Calculated properties

According to r²SCAN+rVV10, an interstitial F atom at the NiAl(110) / graphene bilayer coincidence heterointerface (lowest-energy site, 1 solute per 1.04 nm², 9:20 surface-cell match, 30° rotation, graphene strained 0.8% and -1.2%) (remark: an idealized interface, with no sites tried inside the graphene) has a shortest F-Al distance from the solute of 1.90 Å, a shortest F-Ni distance from the solute of 2.37 Å, a Bader charge of the F solute of -0.97 e and a Voronoi volume of the F solute of 14.4 Å³.